First-principles data

PBE gives MnFe2Pt (P3m1) (remark: doubtful) a volume per atom of 12.8 Å³ per atom.